Calculations on the (010) surface of YS2 in C2/m (6.4 Å film) with DFT-PBEsol yield a surface formation energy of 0.80 J/m^2.
Calculations on the (001) facet of ScCu₂Si in Cmcm (12.6 Å film) with WC (remark: doubtful: it includes the strain energy of another functional's geometry) yield a surface formation energy of 2.12 J/m^2.
Calculations on the (112̄0) facet of ZnIr₂Sn₂ in P3̄m1 (8.7 Å film) with PET-MAD-S 1.6 (machine-learned potential) yield a surface formation energy of 1.27 J/m^2.
With HISS, we obtain for the (110) facet of Heusler TiPd₂Al in Fm3̄m (6.6 Å film) (remark: doubtful: it includes the strain energy of another functional's geometry) a surface formation energy of 1.58 J/m^2.
Calculations on the (110) facet of V₂Pt in I4/mmm (9.3 Å film) with GAM (remark: doubtful: it includes the strain energy of another functional's geometry) yield a surface formation energy of 2.80 J/m^2.
Calculations on the (101) facet of V₅Cr₄Zn in P4/mmm (5.7 Å film) with DFT (LDA) (remark: doubtful: it includes the strain energy of another functional's geometry) yield a surface formation energy of 3.36 J/m^2.
With PET-OMat-S (machine-learned potential), we obtain for the (100) facet of Ca₂Ni₂Zn in Immm (4.1 Å film) a surface formation energy of 0.82 J/m^2.
With DFT-PBEsol, we obtain for the (101) facet of NiAu₄ in I4/m (10.0 Å film) a surface formation energy of 1.49 J/m^2.
With DFT-r2SCAN, we obtain for the (010) surface of Mg4La2PtCu in Amm2 (4.3 Å film) a surface formation energy of 0.92 J/m^2.
Calculations on the (112̄0) facet of MgBeZnTe₃ in P3m1 (4.2 Å film) with MACE-MPA-0 (machine-learned potential) yield a surface formation energy of 0.18 J/m^2.
With DFT (LDA), we obtain for the (112̄0) facet of In₂Ga₂AsSb₃ in P3m1 (4.4 Å film) (remark: doubtful: it includes the strain energy of another functional's geometry) a surface formation energy of 0.41 J/m^2.
With DFT-r2SCAN, we obtain for the (110) surface of In2PSb in Amm2 (9.1 Å film) a surface formation energy of 0.26 J/m^2.